DFT results

When rhombohedral Co$_2$FeNi$_2$ [R3m, No. 160] is calculated with MEAM (force field), the frequency of the lowest Γ-point optical mode (negative values denote imaginary frequencies) is 85.12 cm-1.
We ran DFT-PBEsol on monoclinic Ag$_3$In$_2$Sn$_2$ [C2/m, No. 12] and found that its frequency of the lowest Γ-point optical mode (negative values denote imaginary frequencies) is 40.61 cm-1.
When ScAgGa [Immm] is calculated with SevenNet-0 (machine-learned potential), the frequency of the lowest Γ-point optical mode (negative values denote imaginary frequencies) is 25.20 cm-1.
When rhombohedral Au$_3$Ba$_4$ [R$\bar{3}$m, No. 166] is calculated with PET-OMat-S (machine-learned potential), the frequency of the lowest Γ-point optical mode (negative values denote imaginary frequencies) is 37.52 cm-1.
We ran SevenNet-0 (machine-learned potential) on trigonal CHf$_2$N$_4$ [P$\bar{3}$m1, No. 164] and found that its frequency of the lowest Γ-point optical mode (negative values denote imaginary frequencies) is 91.83 cm-1.
We ran SevenNet-l3i5 (machine-learned potential) on Fe8Al3 [R-3m] and found that its frequency of the lowest Γ-point optical mode (negative values denote imaginary frequencies) is 94.38 cm-1.
When rhombohedral As$_2$AuCs$_3$K$_2$ [R$\bar{3}$m, No. 166] is calculated with DFT-PBEsol, the frequency of the lowest Γ-point optical mode (negative values denote imaginary frequencies) is 31.88 cm-1.
When Zr3C [R-3m] is calculated with DFT-PBEsol, the frequency of the lowest Γ-point optical mode (negative values denote imaginary frequencies) is 55.63 cm-1.
When orthorhombic Ir$_3$Mg$_2$Zn$_3$ [Amm2, No. 38] is calculated with DFT-PBEsol, the frequency of the lowest Γ-point optical mode (negative values denote imaginary frequencies) is 73.83 cm-1.
When PdAu3In [Cmcm] is calculated with DFT-PBEsol, the frequency of the lowest Γ-point optical mode (negative values denote imaginary frequencies) is 39.79 cm-1.
We ran DFT-PBEsol on Zr2FeSi2 [P4/mbm] and found that its frequency of the lowest Γ-point optical mode (negative values denote imaginary frequencies) is 48.89 cm-1.
When tetragonal Mg$_4$SbSn [P4/mmm, No. 123] is calculated with DFT-PBEsol, the frequency of the lowest Γ-point optical mode (negative values denote imaginary frequencies) is 71.15 cm-1.
When triclinic Ir$_3$Ti$_4$ [P$\bar{1}$, No. 2] is calculated with MACE-MPA-0 (machine-learned potential) (remark: doubtful), the frequency of the lowest Γ-point optical mode (negative values denote imaginary frequencies) is 65.46 cm-1.
We ran MACE-MPA-0 (machine-learned potential) on tetragonal BiNOTh$_2$ [I$\bar{4}$m2, No. 119] and found that its frequency of the lowest Γ-point optical mode (negative values denote imaginary frequencies) is 70.69 cm-1.
When hexagonal Ca$_2$HfIr$_3$ [P6$_3$/mmc, No. 194] is calculated with PET-OMat-S (machine-learned potential), the frequency of the lowest Γ-point optical mode (negative values denote imaginary frequencies) is 63.62 cm-1.
When monoclinic ordered Sn$_{0.5}$Ge$_{0.5}$S$_{0.5}$Te$_{0.5}$ [Pm, No. 6] is calculated with rVV10, the frequency of the lowest Γ-point optical mode (negative values denote imaginary frequencies) is 27.43 cm-1.
We ran DFT-PBEsol on RaSnF6 [R-3] and found that its frequency of the lowest Γ-point optical mode (negative values denote imaginary frequencies) is 70.31 cm-1.
When orthorhombic STe$_2$Zn$_3$ [Imm2, No. 44] is calculated with SevenNet-0+D3(BJ) (machine-learned potential), the frequency of the lowest Γ-point optical mode (negative values denote imaginary frequencies) is 44.98 cm-1.
When triclinic FeGe$_3$ [P$\bar{1}$, No. 2] is calculated with DFT-PBEsol, the frequency of the lowest Γ-point optical mode (negative values denote imaginary frequencies) is 78.84 cm-1.
When monoclinic Al$_2$Co$_2$Ni$_3$ [C2/m, No. 12] is calculated with DFT-PBEsol, the frequency of the lowest Γ-point optical mode (negative values denote imaginary frequencies) is 135.7 cm-1.
We ran PET-OMat-S (machine-learned potential) on tetragonal CuHfNi$_2$ [I4/mmm, No. 139] and found that its frequency of the lowest Γ-point optical mode (negative values denote imaginary frequencies) is 125.7 cm-1.
When orthorhombic Ba$_3$Ga$_2$Ge$_2$ [Immm, No. 71] is calculated with PET-OMat-S (machine-learned potential), the frequency of the lowest Γ-point optical mode (negative values denote imaginary frequencies) is 48.26 cm-1.
We ran DFT-PBEsol on hexagonal Al$_3$FeLa$_3$Si$_2$ [P$\bar{6}$2m, No. 189] and found that its frequency of the lowest Γ-point optical mode (negative values denote imaginary frequencies) is 86.69 cm-1.
We ran DFT-PBEsol on orthorhombic GeSi$_2$Ti$_2$V [Cmmm, No. 65] and found that its frequency of the lowest Γ-point optical mode (negative values denote imaginary frequencies) is 58.96 cm-1.